Compound  Space group  Case  Theory  Result  measured
TaP2 (tantalum diphosphide)  C2/m, No. 12  (110) surface  DFT-r2SCAN  work function φ 5.19 eV  -
MgCdSi2P4  I-4, No. 82  -  the study of doping limits (r2SCAN, against HSE06's band edges)  n-type Fermi-level pinning position below the conduction band edge -0.21 eV; p-type Fermi-level pinning energy above the valence-band maximum 0.25 eV  -
ordered Hf0.5Zr0.5N  R-3m, No. 166  oxygen interstitial defect  DFT-r2SCAN  single-atom oxygen binding energy in the host 0.93 eV; relaxation volume of one O interstitial 11.3 Å^3; change in total magnetization of the cell upon insertion of one O atom 0.00 Bohr magnetons  -
Nb2Pd3Se8  Pbam  -  DFT-r2SCAN  mass density 6.19 g/cc; decomposition energy ΔEd (compound minus competing phases) -44 meV per atom; cohesion energy 4.22 eV atom⁻¹  -
(111) TaW2 surface  Fmmm, No. 69  -  DFT-r2SCAN  E_surf 3.57 J/m2  -
cinnabar mercury telluride  -  -  DFT-r2SCAN  magnetic moment 0.00 Bohr magnetons per atom  -
stannite-type Cu2HgSnTe4  -  -  r2SCAN+rVV10  mass density 6.68 g/cc; decomposition energy ΔEd (compound minus competing phases) 2 meV per atom; cohesion energy 2.98 eV atom⁻¹; total density of states (TDOS) at EF 0.03 per eV per atom  density = 6.66 g/cm³ (tetragonal, directly measured density)
monticellite (CaMgSiO4)  Pnma  -  DFT-HSE06  heat of formation -3.07 eV atom⁻¹  formation enthalpy = -2263.1 kJ/mol (monticellite, 298 K)
Pt3Cu  Cmmm  -  MS2  heat of formation -0.12 eV atom⁻¹  -
SmBiO2Br2  P4mm, No. 99  -  r2SCAN+rVV10  cell volume per atom 20.4 A^3/atom  -
MoBe4Cd3Sn8P16  I-4, No. 82  -  DFT-r2SCAN  maximum on-site magnetic moment 1.92 Bohr magnetons; μ0M 0.06 T  -
AgHg2InTe4  I-42m, No. 121  -  derived from HSE06, and from the study of doping limits (r2SCAN+rVV10, against HSE06's band edges)  width of the Fermi-level window between the doping limits 0.45 eV  -
Mg6Pb2Si  Immm, No. 71  -  DFT-r2SCAN  mass density 4.40 g/cc; decomposition energy ΔEd (compound minus competing phases) 13 meV per atom; cohesion energy 2.46 eV atom⁻¹  -
Ga5As3Se3  Pmm2, No. 25  neutral selenium-site vacancy, Se-rich conditions  DFT-r2SCAN  E_form 1.98 eV  -
Zn2Si2AsP3  C2, No. 5  -  DD-RSH-CAM with spin-orbit coupling  offset of the lowest direct gap above the band gap calculated with DD-RSH-CAM 0.00 eV  -
PrEuRuH6  F-43m, No. 216  -  DFT-r2SCAN  mass density 6.51 g/cc; decomposition energy ΔEd (compound minus competing phases) 14 meV per atom; total density of states (TDOS) at EF 0.30 per eV per atom  -